Simulation summary

orthorhombic CsKMgPb (Ama2, orthorhombic); HSE06 (remark: doubtful: it includes the strain energy of another functional's geometry); formation energy -0.16 eV/atom
orthorhombic SnGe₂O₄ (Pmc2₁, orthorhombic); MACE-MPA-0 (machine-learned potential); formation energy -1.55 eV/atom
tetragonal Mn₂Ag₃ (I4/mmm, tetragonal); r2SCAN (remark: not the ground state); formation energy 0.05 eV/atom
rhombohedral AgAu₃Bi₄O₈ (R3̄m, rhombohedral); HSE06 (remark: doubtful); formation energy -0.61 eV/atom
rhombohedral ordered NiTe₀.₅Se₁.₅ (R3̄m, rhombohedral); r²SCAN+D3(BJ); formation energy -0.28 eV/atom
monoclinic Co₂Ni₃PtGe₆ (Pm, monoclinic); MACE-MPA-0 (machine-learned potential); formation energy -0.18 eV/atom
tetragonal Ti₂SiBiTe₂ (P4̄m2, tetragonal); optB88-vdW; formation energy -0.31 eV/atom
orthorhombic LaNi₄Si (Cmmm, orthorhombic); AM05; formation energy -0.57 eV/atom
tetragonal Zn₂HfSe₄ (I4̄2m, tetragonal); LDA (remark: doubtful: it includes the strain energy of another functional's geometry); formation energy -0.73 eV/atom
rhombohedral Mg₅SSeTe₃ (R3m, rhombohedral); LDA (remark: doubtful: it includes the strain energy of another functional's geometry); formation energy -1.02 eV/atom
triclinic MgZn₃Hg₂S₆ (P1, triclinic); HSE06; formation energy -0.83 eV/atom
orthorhombic Cs₂CaMgAg₂S₄ (C222, orthorhombic); PBEsol; formation energy -1.11 eV/atom
Ge3C2 (I-4m2); PBEsol; formation energy 0.76 eV/atom
rhombohedral KRhSe₂ (R3̄m, rhombohedral); PET-OMat-S (machine-learned potential); formation energy -0.71 eV/atom
K2NaLaF6 (P4/mbm); PET-MAD-S 1.6 (machine-learned potential); formation energy -3.49 eV/atom
tetragonal WPt₅ (P4/mmm, tetragonal); r2SCAN; formation energy -0.15 eV/atom